{"compound": "MoO2Cl adsorbed on the Si-terminated (112) surface of tetragonal MoSi2", "method": "rev-vdW-DF2", "remark": "this method missed its lab check on binding energies; the surface itself rearranges", "harmonic ΔG_ads at 200 °C, 10 Pa [eV]": -3.31, "harmonic ΔG_ads at 300 °C, 10 Pa [eV]": -3.01, "harmonic ΔG_ads at 400 °C, 10 Pa [eV]": -2.71}
{"compound": "Pt(111) with its terrace covered by 3.7 Cl per nm²", "system": "etch step *PtCl3 + *Cl → PtCl4(g) (the Pt is an adatom, and takes Cl from the terrace), 1.07 nm² cell", "method": "RPBE//r2SCAN+rVV10", "remark": "not checked against measurements; a higher saddle may lie on the way; its electronic state is in doubt", "activation energy [eV]": 0.48, "reverse barrier from the adsorbed products [eV]": 0.18}
{"compound": "amorphous Si3N4 film surface with NH2 and NH site densities of 4.3 and 4.3 nm⁻², respectively", "system": "reaction NH2* + phenol → OPh* + NH3, 1.16 nm² cell", "method": "optB88-vdW//r2SCAN+rVV10", "remark": "r2SCAN+rVV10 missed its lab check on barriers; its edge-sharing tetrahedra may be unusually reactive; one patch of a glass that a learned potential made; the slab has a lower form", "ETS − EIS, with the adsorbed state as initial state (IS) [eV]": 1.16, "transition-state energy relative to the separated reactants [eV]": 0.00}
{"compound": "thermal ALD of CuAl2 on Al-terminated θ-CuAl2(001) from Cu(P(CH3)3)Cp, then Al(C2H5)3", "system": "doses: 10 Pa for 2 s then 100 Pa for 10 s, with 5 s purges", "method": "a mean-field microkinetic model on r2SCAN+rVV10//rev-vdW-DF2 (worse than guessing on published processes)", "remark": "this model missed its lab check; the precursor already loosens a ligand as it lands; the model has no sink for the precursor's carbon, so any that stays limits growth; saturation is unsure, as dense layers rebuild the surface; self-limited growth, off the film's composition, with solid C favoured; not yet steady", "net Al loading per cycle at T = 300 °C [atoms/nm²]": 0.092, "net Cu loading per cycle at T = 300 °C [atoms/nm²]": 0.20}
{"compound": "bare Ru(0001)", "system": "reaction Hf(MeCp)2Me(OMe) → C14H19HfO* + H* (by C-H scission; Hf(MeCp)2Me(OMe) = methoxo(methyl)bis(methylcyclopentadienyl)hafnium) at a full inhibitor layer of bis(dimethylamino)dimethylsilane (bound by SiMe2(NMe2)2 → SiC6H17N2* + ½ H2; 1.9 per nm²), 1.57 nm² cell, gas at 10 Pa", "method": "transition-state theory on r2SCAN+rVV10", "remark": "not checked against measurements; the inhibitors move aside, over an unknown barrier; with estimated vibrations", "activation energy for reaction out of the adsorbed state from the Arrhenius equation at 250 °C [eV]": 1.40, "log10 of the frequency factor for reaction of the adsorbed molecule in s⁻¹ at 250 °C": 10.5, "log10 of the first-order rate constant for reaction of the adsorbed species, in s⁻¹, at 250 °C": -3.0, "log10 of the back-reaction rate constant in s⁻¹ at 250 °C": 5.6, "decadic logarithm of the reaction probability per incident molecule at 250 °C": -14.9}
{"compound": "bare W(110)", "system": "ordered monolayer of the alkyne C12H5F17 (R-C≡CH → RCC* + ½ H2, R = 1H,1H,2H,2H-perfluorodecyl), 2.36 molecules per nm², 1 per cell", "method": "rev-vdW-DF2", "remark": "this kind of calculation missed its lab check", "monolayer thickness d between the uppermost atoms of the uncoated substrate and of the molecules, neglecting H [Å]": 11.1}
{"compound": "tetragonal P4mm KNbO3(001) ferroelectric capacitor with Au(001) electrodes under short-circuit boundary conditions", "system": "17 cation planes thick, ending in NbO2, fcc Au strained to fit the film, abrupt single-domain model", "method": "RPBE on r2SCAN+rVV10 geometries", "remark": "not checked against measurements; sensitive to the k-mesh; carriers spilled into the film in r2SCAN+rVV10, so barriers and fields reflect a pinned band edge, not the interface", "Ez in the film (+z along the out-of-plane polarization) [MV/cm]": -0.1}
{"compound": "monoclinic HfO2 (P21/c) alloyed with Si at 9.38% of the metal sites", "system": "stress-free, one quasi-random Hf29Si3O64 cell", "method": "DFT-PBEsol", "remark": "not checked against measurements; the polar phase is strongly distorted; the monoclinic phase is strongly distorted", "energy relative to the polar orthorhombic Pca2_1 phase [meV per formula unit]": -45.9}
{"compound": "periodic (110) heterostructure of alternating B1-phase SrO and BaO layers", "system": "2 and 2 cation planes in turn, stress-free, space group Pmmn, pseudocubic axes a ≤ b, single domain at 0 K and fixed strain", "method": "DFT-PBEsol", "remark": "not checked against measurements", "average total (electronic + ionic) dielectric constant": 43.3, "cross-plane static dielectric constant κ": 35.3, "static κ along the a axis": 44.0, "εb(0)": 44.0, "static permittivity εc": 41.8}
{"compound": "atomic S adsorbed on hydroxylated monoclinic ZrO2(-111), with 4.5 bridging OH per nm²", "system": "coverage 0.75 per nm²", "method": "r2SCAN+rVV10", "total Bader charge summed over the adsorbate atoms, net of nuclear charge [e]": -0.16, "VL shift upon adsorption [eV]": 0.08, "magnitude of the net Hirshfeld spin moment on the adsorbate [μ_B]": 0.00}
{"compound": "gaseous Zn(SiMe3)⁻", "system": "singlet, anion of: (trimethylsilyl)zinc", "method": "ωB97X-D3(BJ)", "Hirshfeld atomic charge of Zn [e]": -0.44, "Hirshfeld charge on the trimethylsilyl ligand [e]": -0.56}
{"compound": "NH3/CoAl(110), Al/Co-terminated surface", "system": "0.91 nm² cell", "method": "RPBE//rev-vdW-DF2", "remark": "not checked against measurements; a forced packing, past saturation", "ΔE_ads per adsorbate (mean, 7.7 nm^-2, negative = exothermic) [eV]": 0.14, "ΔE_ads per adsorbate (mean, 8.8 nm^-2, negative = exothermic) [eV]": 0.27}